Computed values

formula  system  theory  remark  result
amorphous Ga2O3  O atom (bonded to 3 Ga at 1.89 to 1.94 Å) (the higher in coupling of 2 such), defect-free, quenched sample 3  HSE06 on r2SCAN geometries  such values missed their lab check; a learned potential made the glass  ¹⁷O C_Q 7.42 MHz
amorphous 1:1:2 indium-gallium-zinc oxide  O atom (bonded to 1 In and 3 Zn; 3.31 Å from the defect) at an O vacancy holding one H (charge -1; as H on metal; the missing O was bonded to 1 In, 1 Ga and 2 Zn; nearest metals Zn at 2.1 Å, In at 2.3 Å, Zn at 2.3 Å, Ga at 2.5 Å and Ga at 3.4 Å)  r2SCAN  such values missed their lab check; a learned potential made the glass; metals trap two of the electrons, and in HSE06 such forms are almost never as stable as charge +1; includes a lasting rearrangement of the glass  ¹⁷O C_Q 3.24 MHz; quadrupolar asymmetry parameter ηQ 0.53
amorphous Ga-Zn oxide (Ga:Zn = 1:1)  O atom (bonded to 2 Ga and 1 Zn at 1.84 to 1.95 Å) (the lower in coupling of 2 such), defect-free, quenched sample 2  r2SCAN with semicore states  such values missed their lab check; a learned potential made the glass  ¹⁷O C_Q 4.83 MHz
amorphous In2O3  O atom (bonded to 4 In at 2.11 to 2.23 Å), defect-free, quenched sample 2  HSE06 on r2SCAN geometries  such values missed their lab check; a learned potential made the glass  ¹⁷O C_Q -2.46 MHz
amorphous In-Ga-Zn oxide (In:Ga:Zn = 2:2:1)  O atom (bonded to 2 In, 1 Ga and 1 Zn at 1.97 to 2.21 Å), defect-free, quenched sample 3  r2SCAN with semicore states  such values missed their lab check; a learned potential made the glass  ¹⁷O C_Q 1.79 MHz
amorphous 3:1:1 indium-gallium-zinc oxide  O atom (bonded to 3 In and 1 Ga; to 2 In and 1 Ga without the defect; 3.89 Å from the defect) at an O vacancy (charge +2; the missing O was bonded to 2 In and 2 Zn; nearest metals Zn at 2.2 Å, Zn at 2.7 Å, In at 2.9 Å, Ga at 3.1 Å and Ga at 3.1 Å)  HSE06 on r2SCAN geometries  such values missed their lab check; a learned potential made the glass  ¹⁷O C_Q 3.20 MHz
amorphous In-Ga-O with In:Ga = 2:1  O atom (bonded to 3 In and 1 Ga; 3.59 Å from the defect) at an O vacancy holding one H (charge +1; as H on metal; the missing O was bonded to 1 In and 2 Ga; nearest metals Ga at 2.1 Å, Ga at 2.5 Å, In at 3.1 Å, Ga at 3.2 Å and Ga at 3.6 Å)  LAK on r2SCAN geometries  such values missed their lab check; a learned potential made the glass  ¹⁷O C_Q -1.83 MHz
low-density a-InGaZnO4 model with ρ = 5.24 g·cm⁻³  O atom (bonded to 3 In; 1.97 Å from the defect) at an O vacancy (charge +2; the missing O was bonded to 3 In and 1 Zn; nearest metals In at 2.4 Å, In at 2.6 Å, Zn at 2.8 Å, In at 3.2 Å and Zn at 3.3 Å)  r2SCAN  such values missed their lab check; a learned potential made the glass; includes a lasting rearrangement of the glass  ¹⁷O C_Q 5.12 MHz; quadrupolar asymmetry parameter ηQ 0.74
amorphous In-Zn-O with In:Zn = 1:1  O atom (bonded to 1 In and 2 Zn; to 3 In and 1 Zn without the defect; 1.49 Å from the defect) at interstitial H (charge -1; as a hydroxyl; nearest metals Zn at 2.5 Å, Zn at 2.6 Å, Zn at 2.7 Å, In at 2.8 Å and Zn at 3.0 Å)  LAK on r2SCAN geometries  such values missed their lab check; a learned potential made the glass; it may ionize in a larger cell; metals trap two of the electrons, and in HSE06 such forms are almost never as stable as charge +1; includes a lasting rearrangement of the glass  ¹⁷O C_Q -2.32 MHz
amorphous In-Ga-Zn oxide (In:Ga:Zn = 2:1:1)  O atom (bonded to 1 In and 2 Ga at 1.83 to 2.10 Å), defect-free, quenched sample 3  LAK on r2SCAN geometries  such values missed their lab check; a learned potential made the glass  ¹⁷O C_Q 4.62 MHz
amorphous 1:3:2 indium-gallium-zinc oxide  O atom (bonded to 1 In, 1 Ga and 1 Zn; 3.14 Å from the defect) at an O vacancy (charge 0; the missing O was bonded to 1 In, 1 Ga and 1 Zn; nearest metals Ga at 1.4 Å, Zn at 1.6 Å, In at 2.4 Å, Ga at 3.1 Å and In at 3.4 Å)  HSE06 on r2SCAN geometries  such values missed their lab check; a learned potential made the glass  ¹⁷O C_Q 5.80 MHz
amorphous 1:2:1 indium-gallium-zinc oxide  O atom (bonded to 2 In and 1 Ga; 2.96 Å from the defect) at an O vacancy (charge 0; the missing O was bonded to 1 In, 2 Ga and 1 Zn; nearest metals Ga at 1.6 Å, In at 1.7 Å, Ga at 2.1 Å, Zn at 2.5 Å and Zn at 3.6 Å)  r2SCAN  such values missed their lab check; a learned potential made the glass  ¹⁷O C_Q 4.49 MHz; quadrupolar asymmetry parameter ηQ 0.45
amorphous 10:1:1 indium-gallium-zinc oxide  O atom (bonded to 3 In and 1 Zn; 2.47 Å from the defect) at an O vacancy holding one H (charge -1; as H on metal; the missing O was bonded to 3 In and 1 Zn; nearest metals In at 1.7 Å, In at 2.0 Å, In at 2.3 Å, In at 3.5 Å and In at 3.9 Å)  HSE06 on r2SCAN geometries  such values missed their lab check; a learned potential made the glass; it may ionize in a larger cell; metals trap two of the electrons, and in HSE06 such forms are almost never as stable as charge +1  ¹⁷O C_Q 3.16 MHz
amorphous In-Zn-O with In:Zn = 1:3  O atom (bonded to 2 In and 2 Zn; 2.75 Å from the defect) at interstitial H (charge +1; as a hydroxyl; nearest metals Zn at 2.1 Å, Zn at 2.4 Å, In at 2.6 Å, In at 2.7 Å and Zn at 2.7 Å)  r2SCAN  such values missed their lab check; a learned potential made the glass; includes a lasting rearrangement of the glass  ¹⁷O C_Q 2.39 MHz; quadrupolar asymmetry parameter ηQ 0.41
amorphous 4:2:3 indium-gallium-zinc oxide  O atom (bonded to 3 In and 1 Zn at 1.95 to 2.25 Å), defect-free, quenched sample 2  HSE06 on r2SCAN geometries  such values missed their lab check; a learned potential made the glass  ¹⁷O C_Q 2.72 MHz
amorphous In-Ga-O with In:Ga = 1:2  O atom (bonded to 1 In and 2 Ga; 3.59 Å from the defect) at interstitial H (charge +1; as a hydroxyl; nearest metals Ga at 2.4 Å, Ga at 2.4 Å, Ga at 2.7 Å, Ga at 2.8 Å and Ga at 3.0 Å)  r2SCAN  such values missed their lab check; a learned potential made the glass; includes a lasting rearrangement of the glass  ¹⁷O C_Q 4.58 MHz; quadrupolar asymmetry parameter ηQ 0.34
amorphous In-Ga-Zn oxide (In:Ga:Zn = 1:1:4)  O atom (bonded to 2 In and 2 Zn; 2.65 Å from the defect) at an O vacancy holding two H (charge 0; as two H on metals; the missing O was bonded to 4 Zn; nearest metals Zn at 1.9 Å, Zn at 2.0 Å, Zn at 2.1 Å, Zn at 2.1 Å and Zn at 3.7 Å)  HSE06 on r2SCAN geometries  such values missed their lab check; a learned potential made the glass; includes a lasting rearrangement of the glass  ¹⁷O C_Q -2.66 MHz
amorphous 5:1:6 indium-gallium-zinc oxide  O atom (bonded to 2 In, 1 Ga and 1 Zn; 2.96 Å from the defect) at interstitial H (charge +1; as a hydroxyl; nearest metals Zn at 2.6 Å, Ga at 2.7 Å, Zn at 2.8 Å, Zn at 2.8 Å and In at 2.9 Å)  LAK on r2SCAN geometries  such values missed their lab check; a learned potential made the glass  ¹⁷O C_Q -0.95 MHz
amorphous In-Ga-O with In:Ga = 3:1  O atom (bonded to 3 Ga at 1.89 to 2.04 Å), defect-free, quenched sample 1  LAK on r2SCAN geometries  such values missed their lab check; a learned potential made the glass  ¹⁷O C_Q 3.04 MHz
amorphous In-Zn-O with In:Zn = 1:2  O atom (bonded to 1 In and 3 Zn; 2.71 Å from the defect) at interstitial H (charge -1; as H on metal; nearest metals Zn at 1.6 Å, In at 2.0 Å, Zn at 2.3 Å, Zn at 2.8 Å and In at 3.3 Å)  r2SCAN  such values missed their lab check; a learned potential made the glass; usually not the lowest form at this charge  ¹⁷O C_Q -4.73 MHz; quadrupolar asymmetry parameter ηQ 0.77
amorphous In-Zn-O with In:Zn = 2:1  O atom (bonded to 4 In at 2.13 to 2.38 Å), defect-free, quenched sample 2  LAK on r2SCAN geometries  such values missed their lab check; a learned potential made the glass  ¹⁷O C_Q 1.70 MHz
amorphous Ga-Zn oxide (Ga:Zn = 1:5)  O atom (bonded to 1 Ga and 3 Zn; 2.85 Å from the defect) at an O vacancy holding two H (charge +2; as one H on metal and a hydroxyl; the missing O was bonded to 2 Ga and 1 Zn; nearest metals Ga at 1.4 Å, Zn at 1.9 Å, Ga at 2.3 Å, Zn at 3.6 Å and Zn at 3.6 Å)  r2SCAN  such values missed their lab check; a learned potential made the glass; includes a lasting rearrangement of the glass  ¹⁷O C_Q 3.82 MHz; quadrupolar asymmetry parameter ηQ 0.10
amorphous In-Zn-O with In:Zn = 5:1  O atom (bonded to 3 In and 1 Zn; 3.29 Å from the defect) at an O vacancy (charge +2; the missing O was bonded to 2 In and 1 Zn; nearest metals In at 1.9 Å, Zn at 2.0 Å, In at 2.2 Å, In at 3.0 Å and In at 3.2 Å)  r2SCAN  such values missed their lab check; a learned potential made the glass; the structure isn't a minimum in HSE06  ¹⁷O C_Q 2.46 MHz; quadrupolar asymmetry parameter ηQ 0.53
amorphous In-Ga-Zn oxide (In:Ga:Zn = 5:1:3)  O atom (bonded to 4 In; 2.81 Å from the defect) at interstitial H (charge -1; as H on metal; nearest metals In at 2.0 Å, In at 2.1 Å, In at 2.3 Å, Zn at 2.8 Å and Ga at 3.4 Å)  LAK on r2SCAN geometries  such values missed their lab check; a learned potential made the glass; usually not the lowest form at this charge  ¹⁷O C_Q -2.78 MHz
amorphous In-Zn oxide (In:Zn = 1:5)  O atom (bonded to 2 In and 2 Zn at 1.98 to 2.24 Å), defect-free, quenched sample 1  LAK on r2SCAN geometries  such values missed their lab check; a learned potential made the glass  ¹⁷O C_Q -3.10 MHz
amorphous In-Ga oxide (In:Ga = 1:1)  O atom (bonded to 2 In and 1 Ga at 1.85 to 2.25 Å), defect-free, quenched sample 1  HSE06 on r2SCAN geometries  such values missed their lab check; a learned potential made the glass  ¹⁷O C_Q -5.39 MHz
amorphous Ga-Zn-O with Ga:Zn = 5:1  O atom (bonded to 3 Ga at 1.84 to 1.95 Å), defect-free, quenched sample 2  r2SCAN with semicore states  such values missed their lab check; a learned potential made the glass  ¹⁷O C_Q 4.31 MHz
amorphous In-Ga-Zn oxide (In:Ga:Zn = 4:1:1)  O atom (bonded to 1 In, 1 Ga and 1 Zn; 3.54 Å from the defect) at interstitial H (charge +1; as a hydroxyl; nearest metals In at 2.3 Å, In at 2.6 Å, Zn at 2.6 Å, In at 2.6 Å and In at 2.8 Å)  HSE06 on r2SCAN geometries  such values missed their lab check; a learned potential made the glass  ¹⁷O C_Q 4.12 MHz
amorphous 1:3:6 indium-gallium-zinc oxide  O atom (neighbours Ga at 1.88 Å (which has 5 O), Zn at 2.00 Å (4 O), In at 2.11 Å (5 O); 2.81 Å from the defect) at interstitial H (charge -1; as H on metal; nearest metals Zn at 1.7 Å, In at 1.9 Å, Zn at 2.8 Å, Zn at 2.9 Å and Zn at 3.2 Å)  LAK on r2SCAN geometries  such values missed their lab check; a learned potential made the glass; usually not the lowest form at this charge; the sign means little, as η is near 1  ¹⁷O C_Q 3.74 MHz; quadrupolar asymmetry parameter ηQ 1